We ran HSE06 on the Ga-Ga pair (GaZr–GaZr) in monoclinic zirconium dioxide (charge -1, spin 1/2, about C1 symmetry, nucleus: O with 1 Ga at 1.91 Å and 2 Zr at 2.17 to 2.22 Å, 2.5 Å from the atom with the most spin) (remark: this charge is never the stable one) and found that its isotropic ¹⁷O hyperfine coupling a is -25.9 MHz, its axial ¹⁷O hyperfine coupling b (A∥ = a + 2b) is -20.0 MHz, its quadrupole coupling eQVzz/h of ¹⁷O is -4.00 MHz, its field-gradient asymmetry η is 0.41, its net spin on the atom (in its Voronoi cell) is 0.115 electrons and its net s spin on the atom (in its PAW sphere) is 0.004 electrons.